DFT results

Crystal & Symmetry & Functional & Result \\
\hline
cubic CrFe₄Ir & F4̄3m, cubic & r2SCAN & abs. cross section per particle volume (small sphere in water, 400–700 nm) 11 μm²/μm³; abs. cross section per particle volume (small sphere in water, 700–1350 nm) 3.3 μm²/μm³ \\
trigonal Y₃As₂P & P3̄m1, trigonal & r2SCAN & mean Bader atomic volume of yttrium 15.4 Å3; mean Bader atomic volume of arsenic 33.4 Å3; mean Bader atomic volume of phosphorus 31.7 Å3 \\
tetragonal TiMnRuSn & I4̄m2, tetragonal & r2SCAN & zz component of the Sn electric-field-gradient tensor in its principal axis system -2.68 ×10²¹ V/m²; asymmetry parameter η of the Sn EFG tensor 0.20 \\
Ta4GeC2As & P-6m2 & r2SCAN & mean Bader charge on tantalum atoms 1.57 e; mean Bader charge on germanium atoms -1.04 e; mean Bader charge on carbon atoms -2.01 e; mean Bader charge on arsenic atoms -1.21 e \\